DFT results

We ran harmonic transition-state theory on optB88-vdW//rev-vdW-DF2 on the reaction RhCp(CO)2* + O* → Rh(CO)2* + cyclo[CH(O)CHCHCHCH]* on Rh(111) (remark: the same calculation in rev-vdW-DF2 missed its lab check on barriers; only an estimate, as no saddle converged) and found that its base-10 logarithm of the per-site forward rate constant in s⁻¹ at 200 °C and unit coverages is -7.5, its base-10 logarithm of the per-site forward rate constant in s⁻¹ at 300 °C and unit coverages is -4.0, its base-10 logarithm of the per-site forward rate constant in s⁻¹ at 400 °C and unit coverages is -1.6 and its lg(k_rev/s⁻¹) at 300 °C, site-normalised, unit coverages is -0.3. When the reaction Zn(C2H5)(hfac)* → Zn(hfac)* + C2H5* on Cu(111) (hfac: hexafluoroacetylacetonate) is calculated with harmonic transition-state theory on rev-vdW-DF2 (remark: this method missed its lab check on barriers), the log10 of the forward rate coefficient in s⁻¹ at 200 °C is 9.5, the log10 of the forward rate coefficient in s⁻¹ at 300 °C is 9.9, the log10 of the forward rate coefficient in s⁻¹ at 400 °C is 10.2, the lg(k_rev/s⁻¹) at 300 °C, site-normalised, unit coverages is 10.6 and the reactive sticking coefficient at 300 °C (log10) is 0.0.